Computed values

tetragonal Al8Fe4Dy in I4/mmm, #139, (100)-oriented surface, top layer DyAl4, then Al; r2SCAN meta-GGA; work function: 4.2 eV
monoclinic Al2CaBa2P4 in C2/m, #12, Ca_{Ba} defect, in the growth that favours it most; r2SCAN+rVV10 with HSE06 band edges; formation energy with Fermi level at valence band top (charge +2): 0.86 eV; formation energy with Fermi level at valence band top (charge 0): 0.43 eV
Si2(CN2)N2 in Aea2, Cr on C's site; HSE06 hybrid DFT; zero phonon line (hole capture at charge -1): 3.98 eV; relaxation energy (hole capture at charge -1): 1.85 eV; mean phonon energy (hole capture at charge -1): 71 meV; classical barrier to nonradiative capture (hole capture at charge -1): 0.61 eV; emission peak if radiative (hole capture at charge -1): 2.12 eV; emission width at 300 K (hole capture at charge -1): 0.91 eV
hexagonal yttrium dioxymonocyanamide (Y2O2(CN2)) in P6_3/mmc, #194, (0001)-oriented surface, top layer O, then Y, from the bulk band edges; HSE06 hybrid DFT; ionization energy: 6.8 eV
rhombohedral ThH2Cl2 in R-3m, #166; r2SCAN+rVV10; layer ionisation energy: 7.64 eV; layer electron affinity: 4.23 eV; layer thickness between outermost nuclei: 4.09 Å; layer strain when freed: 0.0 %; layer spacing in the crystal: 7.65 Å; shortest contact between layers: 3.57 Å
monoclinic La3Si2O8Cl in C2/c, #15, Cl_{i} migration, ion charge: -1, path: the easiest; r2SCAN on a learned potential's paths; migration barrier: 0.16 eV
tetragonal Al2MgSiN4 in I-42m, #121, Li_{Mg} defect; r2SCAN with HSE06 band edges (remark: further charges may be stable); zero phonon line (electron capture at charge 0): 3.10 eV; relaxation energy (electron capture at charge 0): 0.85 eV; mean phonon energy (electron capture at charge 0): 78 meV; lower bound on the Huang Rhys factor (electron capture at charge 0): 10.9; classical barrier to nonradiative capture (electron capture at charge 0): 1.48 eV; emission peak if radiative (electron capture at charge 0): 2.24 eV
hexagonal GaFeNd3Se7 in P6_3, #173, (10-10)-oriented surface, top layer a half-occupied layer of Fe, then Se, Se, Se, Nd, Nd, Se, GaSe, Nd, Se, Se, Se, Se, Nd, GaSe, Se, Nd, Nd, Se, Se, Se, 2 Fe and Se; r2SCAN meta-GGA; outer atoms move out from slab middle (Fe): -0.74 Å
hexagonal Mn3Ge in P6_3/mmc, #194, dilute B_{Ge} defect; r2SCAN meta-GGA (remark: with a chemical potential of -0.48 eV for the replaced atom); heat of solution from its element: 1.13 eV
triclinic LaAgSe2O8 in P-1, #2, (010)-oriented surface, top layer O, then O and AgO, from the bulk band edges; HSE06 hybrid DFT; electron affinity: 3.7 eV
orthorhombic FeDyC2 in Amm2, #38, isolated Si solute atom; r2SCAN meta-GGA (remark: it replaces Fe; with a chemical potential of 0.0 eV for the replaced atom); heat of solution from its element: 0.98 eV
orthorhombic calcium orthogermanate (Ca2GeO4) in Pnma, #62, (110)-oriented surface, top layer GeO, then 2 O and O, from the bulk band edges; HSE06 hybrid DFT; electron affinity: 2.0 eV
monoclinic RbCs2Ge2Br7 in C2/m, #12, Ba_{Cs} defect, in equilibrium with the phases into which the crystal would decompose; r2SCAN+rVV10 with HSE06 band edges (remark: further charges may be stable); formation energy with Fermi level in mid gap: 1.33 eV
Cu2BeSnS4 in I-42m, Sn on Cu's site, in the growth that favours it most; r2SCAN with HSE06 band edges (remark: further charges may be stable); formation energy with Fermi level at valence band top (charge +3): 1.39 eV; formation energy with Fermi level at valence band top (charge +2): 1.50 eV; formation energy with Fermi level at valence band top (charge +1): 1.79 eV; formation energy with Fermi level at valence band top (charge 0): 2.92 eV
GaxAl1−xAs (x = 0.255) in F-43m, #216, random substitutional alloy; r2SCAN meta-GGA; formation energy: -0.6 eV per atom
La2Ti2SiO9 in C2/m, (11-2) surface, ending in O over O and 2 O; r2SCAN meta-GGA; surface energy: 1.0 J/m²
monoclinic Ba2CuB2O6 in C2/m, #12, (31-1)-oriented surface, top layer O, then B, from the bulk band edges; r2SCAN meta-GGA; ionization energy: 5.2 eV
orthorhombic Sr2C3 in Fdd2, #43, (010)-oriented surface, top layer Sr, then C; r2SCAN meta-GGA; outer atoms move out from slab middle (Sr): -0.11 Å
cubic W7Ta in Im-3m, #229, (211)-oriented surface, top layer TaW3, then 4 W; r2SCAN meta-GGA; work function: 4.2 eV
orthorhombic Ru5Si3 in Pbam, #55, (100)-oriented surface, top layer a half-occupied layer of Ru, then a half-occupied layer of Ru and Si; r2SCAN meta-GGA; work function: 4.5 eV
Ba2Ag2CoO2Se2 in I4/mmm, (103) surface, ending in CoO over BaAg, from the bulk band edges; r2SCAN meta-GGA; electron affinity: 3.4 eV
trigonal ZnCdTe2 in P3m1, #156, (11-20)-oriented surface, top layer ZnCdTe2, then ZnCdTe2, from the bulk band edges; r2SCAN+rVV10; ionization energy: 5.3 eV
Zr2Co0.75Ir0.25 in I4/mcm, #140, random substitutional alloy; r2SCAN meta-GGA; mean nearest neighbour distances (Zr–Co): 2.73 Å; mean nearest neighbour distances (Zr–Ir): 2.78 Å; mean nearest neighbour distances (Co–Co): 2.79 Å; mean nearest neighbour distances (Co–Ir): 2.84 Å; mean nearest neighbour distances (Ir–Ir): 2.89 Å
hexagonal AgZr5Sb3 in P6_3/mcm, #193, (10-11)-oriented surface, top layer a half-occupied layer of Ag, then Zr; r2SCAN meta-GGA; surface energy: 1.4 J/m²